Relaxed structures from a DFT study of Fe on Al's site in Al2SbAs (P-4m2)

They can include metastable forms and reference structures, such as a clean host or a free molecule. Learned potentials proposed many of the starting structures, and made any amorphous part.

A periodic cell (Al23As12FeSb12, charge -1, atomic moments summing to 3.5 μB), relaxed in r2SCAN+rVV10 with forces of up to 0.10 eV/Å left:
48
Lattice="-4.1789 -8.3578 -5.9181 4.1789 -8.3578 5.9181 -8.3578 4.1789 5.9181" pbc="T T T"
As -2.083 -10.442 -2.951
As -6.296 -6.284 -2.981
Al -2.051 -12.532 -1.58
Al -6.293 -8.343 -1.612
Al -2.076 -8.328 -1.621
Al -6.286 -4.21 -1.624
Al -2.066 -4.195 -1.61
Sb -0.015 -16.644 0.045
Sb 0.017 -12.608 0.038
Sb -4.181 -8.356 -0.024
Sb 0 -8.363 0.003
Sb -8.362 -4.17 -0.007
Sb -4.179 -4.179 -0.026
Sb 0.007 -4.17 0.014
Al 0 -10.482 1.562
Al -4.184 -10.445 1.579
Al -8.362 -6.257 1.589
Al -4.182 -6.267 1.574
Al 0.008 -6.268 1.593
Al -8.347 -2.086 1.602
Al -4.167 -2.09 1.575
Al 0.011 -2.055 1.572
Fe -0.002 -14.623 1.697
As -2.092 -10.459 2.946
As -10.423 -2.076 2.941
As 2.083 -10.456 2.954
As -6.266 -10.448 2.958
As -6.265 -6.262 2.952
As -2.091 -6.271 2.951
As 2.089 -6.271 2.968
As -6.246 -2.089 2.955
As -2.083 -2.089 2.951
Al -6.309 -12.534 4.342
Al -2.087 -8.37 4.306
Al 2.118 -8.374 4.329
Al -6.297 -8.35 4.325
Al -6.268 -4.176 4.32
Al -2.083 -4.175 4.31
Al -6.272 0 4.323
Sb -4.177 -8.364 5.901
Sb 0 -8.353 5.907
Sb -4.172 -4.181 5.916
Sb 0.003 -4.183 5.91
Sb -4.185 -0.004 5.93
Al -4.193 -6.281 7.504
Al -0.022 -6.268 7.523
Al -4.183 -2.094 7.519
As -2.114 -6.266 8.883

A periodic cell (Al23As12FeSb12, charge +1, atomic moments summing to 2.3 μB), relaxed in r2SCAN+rVV10 with forces of up to 0.20 eV/Å left:
48
Lattice="-4.1789 -8.3578 -5.9181 4.1789 -8.3578 5.9181 -8.3578 4.1789 5.9181" pbc="T T T"
Sb -4.168 -8.218 -5.797
Fe -4.176 -6.261 -4.098
As -6.313 -6.282 -3.056
Al -6.263 -4.182 -1.654
Al -2.09 -12.582 -1.555
Al -6.275 -8.381 -1.64
Al -2.099 -8.365 -1.638
Al -2.099 -4.168 -1.624
Sb -4.185 -8.35 -0.044
Sb -8.337 -4.199 -0.019
Sb -4.189 -4.199 -0.031
Sb 0.03 -12.671 0.113
Al -0.006 -10.451 1.642
Al -4.189 -10.433 1.563
Al -8.347 -6.283 1.584
Al -4.194 -6.284 1.58
Al 0 -6.267 1.6
Al -8.265 -2.094 1.551
Al -4.167 -2.101 1.557
Al 0.021 -2.08 1.646
As -6.267 -10.437 2.943
As -2.115 -10.439 2.943
As -2.095 -6.271 2.933
As -10.389 -2.087 2.865
As -2.091 -2.111 2.939
As 2.095 -10.41 2.985
As -10.41 -6.307 2.985
As -6.279 -6.291 2.97
As -6.228 -2.094 2.956
Al -6.269 -12.487 4.337
Al -6.257 -8.387 4.339
Al -2.088 -8.35 4.295
Al -6.255 -4.187 4.299
Al -2.099 -4.191 4.298
Al -6.268 -0.001 4.311
Al 2.085 -8.312 4.363
Sb -4.154 -8.344 5.912
Sb -0.025 -8.346 5.923
Sb -8.356 -4.192 5.884
Sb -4.177 -4.182 5.909
Sb -0.024 -4.178 5.918
Sb -8.362 0.021 5.897
Sb -4.176 0.005 5.892
Al -4.203 -6.259 7.508
Al -0.111 -6.256 7.512
Al -4.17 -2.088 7.487
As -2.156 -6.241 8.921
As -6.257 -2.085 8.866

A periodic cell (Al23As12FeSb12, charge +1, atomic moments summing to 3.5 μB), relaxed in r2SCAN+rVV10:
48
Lattice="-4.1789 -8.3578 -5.9181 4.1789 -8.3578 5.9181 -8.3578 4.1789 5.9181" pbc="T T T"
As -6.278 -6.264 -2.99
Al -2.125 -12.562 -1.617
Al -6.278 -8.348 -1.601
Al -2.093 -8.349 -1.59
Al -6.276 -4.191 -1.595
Al -2.098 -4.18 -1.585
Sb -4.186 -8.349 -0.014
Sb -8.361 -4.182 0.008
Sb -4.188 -4.187 0.001
Al -4.169 -10.444 1.563
Al -8.355 -6.273 1.588
Al -4.187 -6.275 1.592
Al -0.011 -6.27 1.603
Al -8.335 -2.088 1.591
Al -4.187 -2.092 1.584
Fe 0.005 -14.624 1.72
Al 0 -10.505 1.666
Al 0.001 -2.034 1.662
As -6.259 -10.449 2.92
As -10.429 -2.084 2.944
As -2.106 -10.462 2.964
As -10.425 -6.262 2.974
As -6.278 -6.278 2.963
As -2.094 -6.272 2.95
As -6.264 -2.092 2.967
As -2.103 -2.077 2.96
Al -6.234 -12.513 4.291
Al -6.226 -8.383 4.29
Al -2.087 -8.358 4.306
Al 2.049 -8.338 4.307
Al -6.257 -4.187 4.311
Al -2.087 -4.179 4.304
Al -6.26 0.004 4.311
Sb -8.355 -12.407 5.914
Sb -8.348 -8.482 5.909
Sb -4.166 -8.36 5.917
Sb -0.015 -8.356 5.922
Sb -8.35 -4.23 5.911
Sb -4.171 -4.181 5.901
Sb -0.009 -4.183 5.91
Sb -8.351 0.044 5.912
Sb -4.183 0.008 5.912
Al -4.178 -6.263 7.493
Al -0.028 -6.263 7.508
Al -4.174 -2.091 7.481
As -6.265 -2.093 8.846
As -6.244 -6.273 8.89
As -2.109 -6.26 8.883

A periodic cell (Al23As12FeSb12, charge +3, atomic moments summing to 2.5 μB), relaxed in r2SCAN+rVV10 with forces of up to 0.19 eV/Å left:
48
Lattice="-4.1789 -8.3578 -5.9181 4.1789 -8.3578 5.9181 -8.3578 4.1789 5.9181" pbc="T T T"
As -6.302 -6.251 -2.978
Al -2.102 -12.566 -1.621
Al -6.269 -8.359 -1.629
Al -2.087 -8.365 -1.616
Al -6.292 -4.183 -1.611
Al -2.103 -4.175 -1.604
Sb 0.005 -16.609 0.019
Sb -4.18 -8.359 -0.033
Sb -8.376 -4.192 0.011
Sb -4.197 -4.182 -0.017
Sb -0.01 -4.132 -0.009
Al -4.168 -10.437 1.601
Al -8.349 -6.293 1.617
Al -4.17 -6.271 1.602
Al 0.007 -6.27 1.597
Al -8.342 -2.088 1.61
Al -4.186 -2.094 1.603
Fe -0.006 -14.616 1.726
Al -0.011 -10.5 1.663
Al 0.017 -2.039 1.657
As -6.254 -10.444 2.94
As -2.074 -6.27 2.939
As -2.087 -2.079 2.946
As -2.103 -10.453 2.973
As 2.091 -10.448 2.972
As -10.423 -6.277 2.98
As -6.256 -6.287 2.95
As -10.423 -2.088 2.954
As -6.259 -2.093 2.967
Al -6.254 -12.511 4.291
Al -6.238 -8.372 4.288
Al -2.087 -8.346 4.291
Al 2.073 -8.341 4.294
Al -6.272 -4.197 4.286
Al -2.082 -4.178 4.278
Al -6.285 -0.003 4.304
Sb -8.336 -8.457 5.928
Sb -4.165 -8.353 5.912
Sb 0.001 -8.348 5.913
Sb -8.35 -4.227 5.903
Sb -4.17 -4.173 5.878
Sb 0.003 -4.179 5.906
Sb -4.18 -0.002 5.88
Al -4.199 -6.256 7.528
Al -0.05 -6.266 7.539
Al -4.168 -2.095 7.525
As -2.123 -6.256 8.891
As -6.263 -2.091 8.858

A periodic cell (Al23As12FeSb12, charge +3, atomic moments summing to 3.5 μB), relaxed in r2SCAN+rVV10 with forces of up to 0.20 eV/Å left:
48
Lattice="-4.1789 -8.3578 -5.9181 4.1789 -8.3578 5.9181 -8.3578 4.1789 5.9181" pbc="T T T"
As -6.282 -6.265 -2.987
Al -2.112 -12.569 -1.61
Al -6.279 -8.371 -1.627
Al -2.105 -8.371 -1.621
Al -6.281 -4.181 -1.616
Al -2.106 -4.162 -1.604
Sb -4.19 -8.357 -0.031
Sb -8.361 -4.192 -0.019
Sb -4.195 -4.181 -0.029
Al -4.182 -10.434 1.601
Al -8.341 -6.282 1.61
Al -4.166 -6.271 1.592
Al 0.01 -6.259 1.6
Al -8.324 -2.097 1.591
Al -4.174 -2.104 1.592
Fe -0.002 -14.624 1.723
Al -0.015 -10.479 1.665
Al 0.018 -2.057 1.662
As -6.265 -10.446 2.944
As -6.25 -6.281 2.945
As -2.076 -6.273 2.932
As -10.414 -2.087 2.936
As -2.112 -10.449 2.958
As 2.082 -10.429 2.979
As -10.413 -6.283 2.979
As -6.249 -2.095 2.958
As -2.086 -2.096 2.95
Al -6.259 -12.515 4.305
Al -6.253 -8.373 4.292
Al -2.091 -8.351 4.293
Al 2.068 -8.326 4.321
Al -6.268 -4.194 4.284
Al -2.09 -4.192 4.283
Al -6.268 -0.003 4.305
Sb -8.341 -12.447 5.936
Sb -8.326 -8.45 5.935
Sb -0.009 -8.35 5.925
Sb -4.17 -8.342 5.908
Sb -8.354 -4.211 5.893
Sb -4.173 -4.173 5.896
Sb -0.003 -4.182 5.928
Sb -8.363 0.045 5.891
Sb -4.175 -0.005 5.89
Al -4.204 -6.254 7.543
Al -0.055 -6.269 7.545
Al -4.174 -2.086 7.535
As -2.123 -6.258 8.892
As -6.27 -2.089 8.868

A periodic cell (Al23As12FeSb12, charge -3, atomic moments summing to 2.5 μB), relaxed in r2SCAN+rVV10 with forces of up to 0.19 eV/Å left:
48
Lattice="-4.1789 -8.3578 -5.9181 4.1789 -8.3578 5.9181 -8.3578 4.1789 5.9181" pbc="T T T"
As -2.104 -10.425 -2.958
As -6.219 -6.264 -2.988
As -2.152 -6.269 -2.996
Al -2.032 -12.513 -1.599
Al -6.284 -8.306 -1.617
Al -2.07 -8.306 -1.627
Al -6.3 -4.222 -1.613
Al -2.074 -4.232 -1.628
Sb -0.005 -16.636 0.043
Sb 0.002 -12.62 0.037
Sb -4.156 -12.548 -0.004
Sb -8.363 -8.355 0.016
Sb -4.174 -8.355 -0.011
Sb 0.004 -8.361 0.011
Sb -8.382 -4.156 0
Sb -4.179 -4.173 -0.017
Sb 0 -4.177 0.011
Al 0.002 -10.494 1.55
Fe -0.013 -14.623 1.628
Al -4.176 -10.449 1.59
Al -4.181 -6.259 1.585
Al 0.015 -6.269 1.599
Al -8.376 -6.244 1.596
Al -8.403 -2.087 1.639
Al -4.171 -2.087 1.591
Al 0.001 -2.047 1.555
As 2.082 -10.477 2.949
As -6.261 -10.451 2.962
As -2.082 -10.462 2.956
As -6.268 -6.256 2.952
As -2.087 -6.269 2.959
As 2.092 -6.276 2.969
As -6.262 -2.088 2.956
As -2.083 -2.076 2.964
Al -6.326 -12.557 4.329
Al -2.085 -8.373 4.316
Al 2.143 -8.395 4.321
Al -6.321 -8.345 4.322
Al -6.268 -4.172 4.316
Al -2.071 -4.17 4.317
Al -6.271 -0.001 4.319
Sb -4.188 -8.374 5.901
Sb 0.015 -8.352 5.907
Sb -4.168 -4.181 5.92
Al -4.187 -6.29 7.507
Al -4.179 -2.088 7.529
Al 0.034 -6.274 7.551
As -2.093 -6.281 8.867

A periodic cell (Al23As12FeSb12, charge -2, atomic moments summing to 2.7 μB), relaxed in r2SCAN+rVV10 with forces of up to 0.16 eV/Å left:
48
Lattice="-4.1789 -8.3578 -5.9181 4.1789 -8.3578 5.9181 -8.3578 4.1789 5.9181" pbc="T T T"
As -2.095 -10.433 -2.959
As -6.237 -6.264 -2.998
As -2.136 -6.272 -2.997
Al -2.039 -12.514 -1.585
Al -6.284 -8.308 -1.626
Al -2.067 -8.313 -1.628
Al -6.3 -4.222 -1.621
Al -2.071 -4.23 -1.629
Sb -0.004 -16.632 0.045
Sb 0 -12.62 0.041
Sb -4.163 -12.55 -0.001
Sb -8.356 -8.36 0.014
Sb -4.176 -8.356 -0.022
Sb 0.001 -8.363 0.012
Sb -8.37 -4.153 0.004
Sb -4.179 -4.172 -0.028
Sb -0.002 -4.176 0.011
Al -0.003 -10.493 1.548
Al 0.008 -2.046 1.548
Fe -0.011 -14.624 1.641
Al -4.184 -10.445 1.582
Al -4.178 -6.26 1.57
Al 0.014 -6.268 1.593
Al -8.369 -6.247 1.59
Al -8.394 -2.084 1.638
Al -4.165 -2.089 1.58
As -6.265 -10.451 2.966
As -2.09 -10.459 2.953
As 2.076 -10.471 2.953
As -6.261 -6.258 2.951
As -2.088 -6.267 2.957
As 2.086 -6.275 2.976
As -6.253 -2.089 2.954
As -2.078 -2.078 2.956
Al -6.32 -12.556 4.345
Al -2.083 -8.372 4.315
Al 2.139 -8.392 4.333
Al -6.317 -8.345 4.337
Al -6.269 -4.173 4.324
Al -2.071 -4.166 4.316
Al -6.271 -0.002 4.328
Sb -4.182 -8.372 5.902
Sb 0.013 -8.35 5.908
Sb -4.167 -4.182 5.92
Al -4.195 -6.289 7.508
Al -4.184 -2.09 7.528
Al 0.02 -6.275 7.55
As -2.103 -6.279 8.87

A periodic cell (Al23As12FeSb12, atomic moments summing to 2.9 μB), relaxed in r2SCAN+rVV10 with forces of up to 0.11 eV/Å left:
48
Lattice="-4.1789 -8.3578 -5.9181 4.1789 -8.3578 5.9181 -8.3578 4.1789 5.9181" pbc="T T T"
As -6.298 -6.268 -2.984
Al -2.09 -12.557 -1.608
Al -6.285 -8.341 -1.608
Al -2.081 -8.34 -1.601
Al -6.286 -4.2 -1.603
Al -2.085 -4.19 -1.594
Sb -0.004 -16.564 0.021
Sb 0.007 -12.685 0.016
Sb -8.362 -8.352 0.002
Sb -4.183 -8.35 -0.019
Sb -8.367 -4.171 0.002
Sb -4.186 -4.183 -0.007
Al 0.001 -10.521 1.618
Al -4.169 -10.448 1.56
Al -8.36 -6.261 1.589
Al -4.188 -6.272 1.587
Al -0.008 -6.269 1.589
Al -8.333 -2.085 1.599
Al -4.175 -2.087 1.579
Al 0.008 -2.017 1.619
Fe 0.004 -14.623 1.749
As -6.254 -10.449 2.925
As -2.094 -6.271 2.949
As -10.413 -2.084 2.947
As -2.098 -10.466 2.955
As -10.431 -6.261 2.974
As -6.276 -6.277 2.962
As -6.25 -2.09 2.965
As -2.092 -2.077 2.955
Al -6.273 -12.514 4.309
Al -6.263 -8.381 4.306
Al -2.083 -8.366 4.303
Al 2.083 -8.345 4.313
Al -6.264 -4.184 4.315
Al -2.082 -4.175 4.303
Al -6.266 0.005 4.318
Sb -4.169 -8.365 5.904
Sb -0.006 -8.352 5.913
Sb -8.352 -4.221 5.92
Sb -4.17 -4.184 5.904
Sb -0.001 -4.188 5.905
Sb -8.352 0.04 5.922
Al -4.188 -6.274 7.497
Al -0.032 -6.265 7.518
Al -4.176 -2.093 7.493
As -6.258 -6.277 8.887
As -2.119 -6.26 8.885
As -6.271 -2.094 8.851

A periodic cell (Al23As12FeSb12, atomic moments summing to 4.1 μB), relaxed in r2SCAN+rVV10:
48
Lattice="-4.1789 -8.3578 -5.9181 4.1789 -8.3578 5.9181 -8.3578 4.1789 5.9181" pbc="T T T"
As -6.284 -6.268 -2.983
Al -2.085 -12.542 -1.593
Al -6.278 -8.35 -1.612
Al -2.084 -8.349 -1.602
Al -6.277 -4.188 -1.611
Al -2.085 -4.187 -1.604
Sb 0.003 -16.656 0.03
Sb 0.008 -12.592 0.026
Sb -4.184 -8.353 -0.016
Sb -8.36 -4.179 -0.004
Sb -4.183 -4.184 -0.011
Sb 0.002 -4.162 0.001
Al 0.001 -10.47 1.608
Al -4.181 -10.443 1.577
Al -8.359 -6.267 1.587
Al -4.185 -6.272 1.587
Al 0.003 -6.267 1.594
Al -8.343 -2.089 1.59
Al -4.178 -2.093 1.581
Al 0.005 -2.066 1.608
Fe 0 -14.624 1.684
As -6.268 -10.448 2.948
As -2.09 -6.269 2.95
As -10.43 -2.091 2.942
As -2.097 -10.452 2.954
As -10.436 -6.268 2.967
As -6.274 -6.272 2.96
As -6.259 -2.093 2.958
As -2.092 -2.088 2.954
Al -6.272 -12.53 4.317
Al -6.267 -8.365 4.317
Al -2.087 -8.36 4.307
Al 2.092 -8.355 4.325
Al -6.267 -4.182 4.316
Al -2.088 -4.178 4.308
Al -6.269 -0.001 4.317
Sb -4.171 -8.359 5.909
Sb -0.005 -8.357 5.914
Sb -8.353 -4.194 5.92
Sb -4.173 -4.18 5.909
Sb -0.004 -4.18 5.912
Sb -4.179 0.002 5.915
Al -4.184 -6.27 7.5
Al -0.024 -6.266 7.509
Al -4.179 -2.091 7.502
As -6.259 -6.269 8.882
As -2.106 -6.267 8.882
As -6.264 -2.09 8.873

A periodic cell (Al23As12FeSb12, charge +2, atomic moments summing to 3 μB), relaxed in r2SCAN+rVV10 with forces of up to 0.25 eV/Å left:
48
Lattice="-4.1789 -8.3578 -5.9181 4.1789 -8.3578 5.9181 -8.3578 4.1789 5.9181" pbc="T T T"
As -6.277 -6.255 -2.959
Al -2.118 -12.559 -1.62
Al -6.285 -8.366 -1.611
Al -2.107 -8.363 -1.606
Al -6.291 -4.182 -1.59
Al -2.107 -4.158 -1.587
Sb -4.177 -12.54 0.011
Sb -4.19 -8.362 -0.018
Sb -8.37 -4.188 0.014
Sb -4.195 -4.18 -0.014
Al -4.179 -10.438 1.587
Al -8.339 -6.285 1.586
Al -4.166 -6.268 1.572
Al 0.005 -6.26 1.603
Al -8.349 -2.098 1.579
Al -4.18 -2.101 1.575
Fe -0.006 -14.62 1.708
Al -0.016 -10.488 1.671
Al 0.016 -2.044 1.66
As -6.265 -10.452 2.941
As -6.249 -6.284 2.939
As -2.079 -6.274 2.94
As -2.113 -10.454 2.97
As 2.091 -10.436 2.975
As -10.41 -6.269 2.977
As -10.427 -2.079 2.962
As -6.261 -2.1 2.952
As -2.088 -2.087 2.955
Al -6.242 -12.522 4.298
Al -6.237 -8.373 4.278
Al -2.098 -8.354 4.3
Al 2.063 -8.328 4.312
Al -6.258 -4.199 4.279
Al -2.093 -4.189 4.286
Al -6.258 -0.008 4.299
Sb -8.343 -12.447 5.911
Sb -8.326 -8.441 5.911
Sb -4.174 -8.35 5.929
Sb -0.006 -8.349 5.926
Sb -8.348 -4.219 5.9
Sb -4.173 -4.173 5.91
Sb -8.354 0.047 5.898
Sb -4.182 -0.01 5.91
Al -4.197 -6.257 7.518
Al -0.036 -6.274 7.527
Al -4.174 -2.087 7.513
As -2.113 -6.264 8.882
As -6.269 -2.087 8.864

A periodic cell (Al47As24FeSb24, charge +1, atomic moments summing to 3.5 μB), relaxed in r2SCAN+rVV10:
96
Lattice="0 8.3578 11.8363 8.3578 -12.5367 0 8.3578 12.5367 0" pbc="T T T"
Sb 8.35 -12.415 0.003
Sb 8.355 -8.475 0.006
Sb 4.171 -4.176 0.013
Sb 8.354 -4.248 0.019
Sb 12.531 -4.176 0.014
Sb 4.179 0.006 0.011
Sb 8.353 -0.018 0.016
Sb 12.525 0.004 0.01
Sb 4.177 4.177 0.011
Sb 8.352 4.199 0.01
Sb 12.526 4.175 0.013
Sb 8.351 8.429 0.017
Al 8.358 -6.351 1.646
Al 4.178 -2.085 1.601
Al 8.357 -2.126 1.621
Al 12.533 -2.085 1.603
Al 4.196 2.092 1.612
Al 8.357 2.092 1.613
Al 12.517 2.089 1.612
Al 4.181 6.266 1.601
Al 8.356 6.301 1.615
Al 12.532 6.267 1.6
Al 8.354 10.528 1.644
Fe 8.359 -10.446 1.708
As 2.095 2.095 2.948
As 14.618 2.091 2.943
As 6.258 -6.287 2.973
As 10.454 -6.289 2.976
As 6.26 -2.096 2.971
As 10.448 -2.097 2.973
As 6.274 2.092 2.974
As 10.436 2.09 2.975
As 6.265 6.275 2.97
As 10.444 6.274 2.969
As 6.258 10.467 2.976
As 10.449 10.467 2.974
Al 6.264 -4.188 4.33
Al 10.442 -4.187 4.333
Al 2.086 0.017 4.337
Al 6.266 -0.001 4.328
Al 10.44 -0.001 4.332
Al 14.618 0.017 4.338
Al 2.093 4.166 4.346
Al 6.269 4.181 4.335
Al 10.44 4.181 4.335
Al 14.617 4.165 4.339
Al 6.27 8.362 4.333
Al 10.436 8.362 4.33
Sb 8.351 -4.187 5.925
Sb 4.177 0.01 5.926
Sb 8.351 0.004 5.927
Sb 12.528 0.006 5.928
Sb 4.182 4.177 5.942
Sb 8.353 4.183 5.934
Sb 12.527 4.176 5.936
Sb 4.177 8.355 5.92
Sb 8.353 8.362 5.933
Sb 12.526 8.355 5.919
Sb 8.352 12.551 5.928
Sb 8.352 16.711 5.928
Al 8.357 -6.269 7.527
Al 8.357 -2.092 7.512
Al 4.18 2.083 7.539
Al 8.356 2.087 7.528
Al 12.533 2.087 7.535
Al 4.182 6.276 7.532
Al 8.356 6.267 7.531
Al 12.532 6.274 7.529
Al 4.193 10.445 7.512
Al 12.519 10.444 7.509
Al 8.356 10.454 7.524
Al 8.357 14.633 7.535
As 6.258 -2.09 8.862
As 10.453 -2.091 8.864
As 6.274 2.082 8.901
As 10.438 2.084 8.895
As 2.084 6.276 8.892
As 6.269 6.265 8.897
As 10.441 6.26 8.895
As 14.626 6.273 8.89
As 6.269 10.449 8.889
As 10.44 10.448 8.889
As 6.266 14.634 8.895
As 10.443 14.635 8.898
Al 6.246 -0.024 10.244
Al 10.462 -0.021 10.24
Al 2.103 8.377 10.242
Al 10.439 8.353 10.249
Al 14.601 8.374 10.239
Al 6.265 12.541 10.249
Al 10.442 12.539 10.249
Al 2.086 4.19 10.256
Al 6.264 4.17 10.26
Al 10.444 4.167 10.258
Al 14.619 4.189 10.256
Al 6.268 8.358 10.252

A periodic cell (Al47As24FeSb24, charge -1, atomic moments summing to 3.5 μB), relaxed in r2SCAN+rVV10:
96
Lattice="0 8.3578 11.8363 8.3578 -12.5367 0 8.3578 12.5367 0" pbc="T T T"
Sb 4.179 -4.177 0.003
Sb 8.36 -4.175 0.007
Sb 12.539 -4.178 0
Sb 8.358 0.005 0.002
Sb 8.361 4.177 0
Sb 8.358 8.356 0.005
Sb 8.36 -12.441 0.064
Sb 8.355 -8.456 0.062
Al 8.362 -6.307 1.554
Al 4.175 -2.081 1.596
Al 8.359 -2.085 1.598
Al 12.541 -2.082 1.595
Al 4.199 2.089 1.608
Al 8.358 2.091 1.601
Al 12.519 2.087 1.607
Al 4.176 6.261 1.591
Al 8.359 6.268 1.596
Al 12.544 6.261 1.592
Al 8.356 10.486 1.556
Fe 8.359 -10.447 1.741
As 6.278 -6.272 2.949
As 10.444 -6.27 2.953
As 6.267 -2.09 2.962
As 10.448 -2.089 2.963
As 2.139 2.088 2.953
As 6.285 2.091 2.967
As 10.432 2.09 2.966
As 14.578 2.091 2.953
As 6.267 6.27 2.96
As 10.45 6.272 2.959
As 6.274 10.451 2.955
As 10.44 10.454 2.951
Al 6.274 -4.189 4.318
Al 10.444 -4.187 4.321
Al 2.104 0.02 4.308
Al 6.266 0 4.331
Al 10.444 0 4.331
Al 14.612 0.02 4.306
Al 2.103 4.16 4.303
Al 6.267 4.182 4.329
Al 10.45 4.183 4.326
Al 14.616 4.162 4.305
Al 6.267 8.366 4.319
Al 10.449 8.37 4.317
Sb 8.361 -8.359 5.898
Sb 8.358 -4.179 5.925
Sb 4.178 -0.007 5.929
Sb 8.356 -0.004 5.929
Sb 12.536 -0.01 5.926
Sb 4.177 4.184 5.924
Sb 8.36 4.181 5.922
Sb 12.54 4.184 5.922
Sb 4.178 8.357 5.918
Sb 8.36 8.366 5.917
Sb 12.54 8.359 5.915
Sb 8.357 12.544 5.898
Al 8.358 -6.279 7.512
Al 8.358 -2.093 7.532
Al 4.186 2.091 7.516
Al 8.359 2.092 7.524
Al 12.532 2.089 7.513
Al 4.18 6.27 7.521
Al 8.358 6.275 7.516
Al 12.537 6.271 7.516
Al 4.165 10.442 7.527
Al 12.552 10.444 7.524
Al 8.359 10.463 7.508
Al 8.361 14.63 7.502
As 6.272 -2.095 8.895
As 10.443 -2.092 8.897
As 6.269 2.09 8.887
As 10.449 2.089 8.887
As 2.089 6.268 8.881
As 6.271 6.275 8.884
As 10.446 6.274 8.88
As 14.625 6.27 8.88
As 6.269 10.45 8.876
As 10.448 10.451 8.876
As 6.27 14.628 8.872
As 10.448 14.627 8.875
Al 2.087 4.179 10.242
Al 6.272 4.181 10.246
Al 10.445 4.182 10.244
Al 14.63 4.179 10.239
Al 6.263 8.363 10.248
Al 10.449 8.363 10.244
Al 6.267 12.541 10.242
Al 10.455 12.54 10.245
Al 6.316 0 10.265
Al 10.401 0.002 10.269
Al 2.041 8.352 10.269
Al 14.673 8.351 10.27
Sb 4.168 8.363 11.83
Sb 12.543 8.36 11.827
Sb 4.174 12.53 11.827
Sb 12.551 12.528 11.83

A periodic cell (Al47As24FeSb24, atomic moments summing to 4.1 μB), relaxed in r2SCAN+rVV10:
96
Lattice="0 8.3578 11.8363 8.3578 -12.5367 0 8.3578 12.5367 0" pbc="T T T"
Sb 8.356 -12.454 0.031
Sb 8.359 -8.439 0.031
Sb 4.177 -4.178 0.001
Sb 8.358 -4.204 0.012
Sb 12.536 -4.178 0.001
Sb 4.181 -0.003 -0.001
Sb 8.359 -0.006 0.008
Sb 12.535 -0.003 0.001
Sb 4.178 4.179 0.003
Sb 8.357 4.189 0.007
Sb 12.534 4.177 0.001
Sb 8.357 8.385 0.011
Al 8.357 -6.307 1.604
Al 4.179 -2.09 1.599
Al 8.356 -2.102 1.602
Al 12.535 -2.09 1.6
Al 4.194 2.087 1.601
Al 8.357 2.092 1.599
Al 12.518 2.088 1.601
Al 4.179 6.269 1.598
Al 8.357 6.284 1.602
Al 12.535 6.268 1.598
Al 8.358 10.487 1.604
Fe 8.356 -10.447 1.693
As 2.109 2.09 2.948
As 14.604 2.09 2.948
As 6.265 -6.276 2.963
As 10.449 -6.278 2.963
As 6.266 -2.092 2.964
As 10.445 -2.092 2.963
As 6.276 2.09 2.967
As 10.436 2.091 2.967
As 6.268 6.272 2.963
As 10.446 6.273 2.963
As 6.266 10.457 2.962
As 10.45 10.457 2.965
Al 6.27 -4.183 4.324
Al 10.444 -4.184 4.322
Al 2.095 0.013 4.323
Al 6.269 -0.002 4.327
Al 10.443 -0.002 4.326
Al 14.617 0.012 4.322
Al 2.098 4.167 4.323
Al 6.271 4.182 4.327
Al 10.443 4.183 4.327
Al 14.616 4.169 4.321
Al 6.271 8.364 4.323
Al 10.444 8.364 4.324
Sb 8.357 -8.358 5.913
Sb 8.359 -4.183 5.923
Sb 4.181 0 5.924
Sb 8.357 0.001 5.925
Sb 12.53 0.002 5.923
Sb 4.185 4.18 5.927
Sb 8.357 4.18 5.927
Sb 12.53 4.177 5.926
Sb 4.179 8.356 5.915
Sb 8.358 8.358 5.924
Sb 12.536 8.357 5.916
Sb 8.356 12.544 5.915
Al 8.357 -6.272 7.518
Al 8.355 -2.091 7.517
Al 4.178 2.088 7.522
Al 8.356 2.09 7.523
Al 12.536 2.087 7.523
Al 4.179 6.272 7.52
Al 8.357 6.27 7.522
Al 12.535 6.272 7.519
Al 4.183 10.445 7.514
Al 12.533 10.445 7.515
Al 8.357 10.453 7.513
Al 8.358 14.631 7.516
As 6.264 -2.09 8.877
As 10.448 -2.091 8.872
As 6.267 2.086 8.887
As 10.444 2.086 8.886
As 2.087 6.273 8.884
As 6.267 6.266 8.885
As 10.446 6.267 8.884
As 14.626 6.272 8.883
As 6.27 10.449 8.881
As 10.445 10.449 8.88
As 6.269 14.63 8.883
As 10.445 14.63 8.883
Al 6.272 -0.007 10.248
Al 10.443 -0.009 10.246
Al 2.084 4.184 10.246
Al 6.271 4.176 10.248
Al 10.442 4.176 10.246
Al 14.629 4.183 10.246
Al 2.083 8.366 10.247
Al 6.273 8.358 10.242
Al 10.443 8.358 10.242
Al 14.629 8.364 10.247
Al 6.268 12.54 10.243
Al 10.443 12.54 10.243

A periodic cell (Al23As12FeSb12, net moment 5 μB), relaxed in HSE06:
48
Lattice="-4.1789 -8.3578 -5.9181 4.1789 -8.3578 5.9181 -8.3578 4.1789 5.9181" pbc="T T T"
As -6.309 -6.268 -2.973
Al -2.093 -12.539 -1.601
Al -6.282 -8.349 -1.606
Al -2.08 -8.348 -1.597
Al -6.284 -4.189 -1.606
Al -2.081 -4.188 -1.596
Sb -4.182 -8.356 -0.013
Sb -8.359 -4.174 0.006
Sb -4.184 -4.182 -0.015
Sb 0.006 -4.158 0.008
Al -0.001 -10.482 1.608
Al -4.181 -10.445 1.579
Al -8.36 -6.268 1.589
Al -4.181 -6.269 1.58
Al 0.002 -6.268 1.594
Al -8.332 -2.088 1.595
Al -4.173 -2.093 1.579
Al 0.004 -2.052 1.607
Fe 0.001 -14.624 1.689
As -6.267 -10.448 2.949
As -2.097 -10.453 2.956
As 2.091 -10.454 2.965
As -10.44 -6.261 2.966
As -6.268 -6.271 2.952
As -2.09 -6.27 2.95
As -10.406 -2.089 2.954
As -6.248 -2.091 2.96
As -2.09 -2.086 2.956
Al -6.261 -12.532 4.312
Al -6.259 -8.363 4.311
Al -2.09 -8.359 4.311
Al 2.086 -8.358 4.319
Al -6.266 -4.183 4.314
Al -2.091 -4.178 4.311
Al -6.266 0.001 4.318
Sb -8.352 -12.483 5.912
Sb -8.352 -8.407 5.909
Sb -4.174 -8.36 5.915
Sb -0.004 -8.356 5.914
Sb -8.351 -4.2 5.924
Sb -4.178 -4.179 5.913
Sb -0.004 -4.181 5.912
Sb -4.18 -0.003 5.922
Al -4.191 -6.268 7.503
Al -0.032 -6.268 7.509
Al -4.181 -2.092 7.506
As -2.112 -6.268 8.877
As -6.267 -2.092 8.876
